According to r²SCAN, La2Pd4Pt2Si (space group C2/m) has an average of the 6 shortest interatomic distances from the Si site of 2.472 Å.

According to r²SCAN, HfZrSi2O8 (space group Cm) has an average of the 6 shortest interatomic distances from the Si site of 1.917 Å.

At the r²SCAN level, Ti₃Si₂O (space group C2/m, monoclinic) shows an average of the 6 shortest interatomic distances from the Si site of 2.524 Å.

According to GGA-PBEsol, Si4Se5S (space group C2/m) has an average of the 6 shortest interatomic distances from the Si site of 2.527 Å.

At the r²SCAN level, SiSeS (space group P2/m) shows an average of the 6 shortest interatomic distances from the Si site of 2.411 Å.